First-principles data

According to DFT (PBEsol), the (010) ordered Ta0.75Nb0.25 surface in Cmmm (4.7 Å film) (remark: doubtful: it includes the strain energy of another functional's geometry) has a surface energy per unit area of 2.51 J/m2.